First-principles data

| Formula | Space group | Case | Method | Result |
|---|---|---|---|---|
| Ni(C2H3N)2Br2·4H2O | P21/c | - | a learned potential, on slabs that it relaxed and DFT didn't | area-weighted surface energy of the Wulff shape (MLIP-relaxed slabs, no DFT relaxation) 0.18 J/m²; surface area share of the dominant form in the equilibrium morphology (slabs relaxed by ML potential, not DFT) 32 %; flatness of the Wulff polyhedron based on surface slabs relaxed only with a machine-learned force field 1; equilibrium morphology elongation (slabs optimised with an ML potential, not with DFT) 1.49; Wulff shape sphericity (MLIP-relaxed slabs, no DFT relaxation) 0.86 |
| ZrFe3Ge2 | Pmmn | - | a learned potential, on slabs that it relaxed and DFT didn't | area-weighted surface energy of the Wulff shape (MLIP-relaxed slabs, no DFT relaxation) 1.95 J/m²; surface area share of the dominant form in the equilibrium morphology (slabs relaxed by ML potential, not DFT) 46 %; flatness of the Wulff polyhedron based on surface slabs relaxed only with a machine-learned force field 1.12; equilibrium morphology elongation (slabs optimised with an ML potential, not with DFT) 1.01; Wulff shape sphericity (MLIP-relaxed slabs, no DFT relaxation) 0.95 |
| NaPO2NH | R-3 | face: (0 0 1) | a learned potential, on slabs that it relaxed and DFT didn't | area-weighted surface energy of the Wulff shape (MLIP-relaxed slabs, no DFT relaxation) 0.46 J/m²; surface area share of the dominant form in the equilibrium morphology (slabs relaxed by ML potential, not DFT) 50 %; flatness of the Wulff polyhedron based on surface slabs relaxed only with a machine-learned force field 1; equilibrium morphology elongation (slabs optimised with an ML potential, not with DFT) 1.27; Wulff shape sphericity (MLIP-relaxed slabs, no DFT relaxation) 0.91; A({001})/A_total in the Wulff construction (slabs relaxed by MLIP only, not DFT) 0.00 % |
| MgZrBi | P4/nmm | - | a learned potential, on slabs that it relaxed and DFT didn't | area-weighted surface energy of the Wulff shape (MLIP-relaxed slabs, no DFT relaxation) 0.93 J/m²; surface area share of the dominant form in the equilibrium morphology (slabs relaxed by ML potential, not DFT) 44 %; flatness of the Wulff polyhedron based on surface slabs relaxed only with a machine-learned force field 1.8; equilibrium morphology elongation (slabs optimised with an ML potential, not with DFT) 1; Wulff shape sphericity (MLIP-relaxed slabs, no DFT relaxation) 0.86 |
| Cu2MgSnTe4 | I-42m | face: (0 0 1) | a learned potential, on slabs that it relaxed and DFT didn't | area-weighted surface energy of the Wulff shape (MLIP-relaxed slabs, no DFT relaxation) 0.49 J/m²; surface area share of the dominant form in the equilibrium morphology (slabs relaxed by ML potential, not DFT) 27 %; flatness of the Wulff polyhedron based on surface slabs relaxed only with a machine-learned force field 1.4; equilibrium morphology elongation (slabs optimised with an ML potential, not with DFT) 1; Wulff shape sphericity (MLIP-relaxed slabs, no DFT relaxation) 0.94; A({001})/A_total in the Wulff construction (slabs relaxed by MLIP only, not DFT) 27 % |
| MgGa2SiN4 | Pmn21 | face: (1 0 1) | a learned potential, on slabs that it relaxed and DFT didn't | area-weighted surface energy of the Wulff shape (MLIP-relaxed slabs, no DFT relaxation) 2.34 J/m²; surface area share of the dominant form in the equilibrium morphology (slabs relaxed by ML potential, not DFT) 39 %; flatness of the Wulff polyhedron based on surface slabs relaxed only with a machine-learned force field 1.04; equilibrium morphology elongation (slabs optimised with an ML potential, not with DFT) 1.43; Wulff shape sphericity (MLIP-relaxed slabs, no DFT relaxation) 0.91; A({101})/A_total in the Wulff construction (slabs relaxed by MLIP only, not DFT) 20 % |
| BaPtSn3 | I4mm | face: (0 0 1) | a learned potential, on slabs that it relaxed and DFT didn't | area-weighted surface energy of the Wulff shape (MLIP-relaxed slabs, no DFT relaxation) 0.90 J/m²; surface area share of the dominant form in the equilibrium morphology (slabs relaxed by ML potential, not DFT) 33 %; flatness of the Wulff polyhedron based on surface slabs relaxed only with a machine-learned force field 1; equilibrium morphology elongation (slabs optimised with an ML potential, not with DFT) 1.08; Wulff shape sphericity (MLIP-relaxed slabs, no DFT relaxation) 0.96; A({001})/A_total in the Wulff construction (slabs relaxed by MLIP only, not DFT) 0.60 % |
| inverse trirutile Cr2WO6 | P42/mnm | face: (0 0 1) | a learned potential, on slabs that it relaxed and DFT didn't | area-weighted surface energy of the Wulff shape (MLIP-relaxed slabs, no DFT relaxation) 1.65 J/m²; surface area share of the dominant form in the equilibrium morphology (slabs relaxed by ML potential, not DFT) 37 %; flatness of the Wulff polyhedron based on surface slabs relaxed only with a machine-learned force field 1; equilibrium morphology elongation (slabs optimised with an ML potential, not with DFT) 1.27; Wulff shape sphericity (MLIP-relaxed slabs, no DFT relaxation) 0.94; A({001})/A_total in the Wulff construction (slabs relaxed by MLIP only, not DFT) 5 % |
| ordered CuGa0.5Al0.5Te2 | I-4 | - | a learned potential, on slabs that it relaxed and DFT didn't | area-weighted surface energy of the Wulff shape (MLIP-relaxed slabs, no DFT relaxation) 0.53 J/m²; surface area share of the dominant form in the equilibrium morphology (slabs relaxed by ML potential, not DFT) 45 %; flatness of the Wulff polyhedron based on surface slabs relaxed only with a machine-learned force field 1; equilibrium morphology elongation (slabs optimised with an ML potential, not with DFT) 1.228; Wulff shape sphericity (MLIP-relaxed slabs, no DFT relaxation) 0.93 |
| Cs2SiSe4 | C2/m | - | a learned potential, on slabs that it relaxed and DFT didn't | area-weighted surface energy of the Wulff shape (MLIP-relaxed slabs, no DFT relaxation) 0.22 J/m²; surface area share of the dominant form in the equilibrium morphology (slabs relaxed by ML potential, not DFT) 33 %; flatness of the Wulff polyhedron based on surface slabs relaxed only with a machine-learned force field 1.11; equilibrium morphology elongation (slabs optimised with an ML potential, not with DFT) 1.37; Wulff shape sphericity (MLIP-relaxed slabs, no DFT relaxation) 0.888 |
| ScZr3Sb2 | I4mm | - | a learned potential, on slabs that it relaxed and DFT didn't | area-weighted surface energy of the Wulff shape (MLIP-relaxed slabs, no DFT relaxation) 1.52 J/m²; surface area share of the dominant form in the equilibrium morphology (slabs relaxed by ML potential, not DFT) 45.5 %; flatness of the Wulff polyhedron based on surface slabs relaxed only with a machine-learned force field 1.12; equilibrium morphology elongation (slabs optimised with an ML potential, not with DFT) 1; Wulff shape sphericity (MLIP-relaxed slabs, no DFT relaxation) 0.94 |
| yavapaiite-type BaGe(PO4)2 | - | - | a learned potential, on slabs that it relaxed and DFT didn't | area-weighted surface energy of the Wulff shape (MLIP-relaxed slabs, no DFT relaxation) 0.87 J/m²; surface area share of the dominant form in the equilibrium morphology (slabs relaxed by ML potential, not DFT) 56 %; flatness of the Wulff polyhedron based on surface slabs relaxed only with a machine-learned force field 1.317; equilibrium morphology elongation (slabs optimised with an ML potential, not with DFT) 1.09; Wulff shape sphericity (MLIP-relaxed slabs, no DFT relaxation) 0.86 |